DFT results

With GGA-PBEsol, we obtain for a sheet of HfZrS4 an ionization potential of 6.5 eV.
Calculations on Zr4VTa3C4N4 [P3m1, No. 156] with GGA-PBEsol yield a volume of 11 Å³/atom.
With DFT-LDA, we obtain for Al3Ga2P3As2 [Imm2, No. 44] a hole mass (harmonic mean over directions) of 0.222 m_e.
With GGA-PBEsol, we obtain for the point defect S_i[0] in rock-salt gadolinium monosulfide (cell size N_atoms = 32) (remark: not the ground state; doubtful) a net spin moment of the cell of 108.5 μB.
Calculations on Sn2AsPCl2 [Pm, No. 6] with DFT-LDA yield a bulk modulus of 30 GPa.
With MACE-MPA-0 (machine-learned potential), we obtain for sodium lanthanum oxide [I4_1/amd, No. 141] an elastic constant C44 of 42.58 GPa, a Poisson's ratio (Hill average) of 0.298, a longitudinal speed of sound in a polycrystal of 5.367 km/s, a transverse speed of sound in a polycrystal of 2.881 km/s and an elastic Debye temperature of 375.5 K.
Calculations on Sc2Hf2CuAg3 [I4mm] with GGA-PBEsol yield a volume of 18 Å³/atom.
With HSE06@PBE, we obtain for the (11-20) surface of InGaO3 [R3c] (10.5 Å film) an ionization potential of 8.3 eV.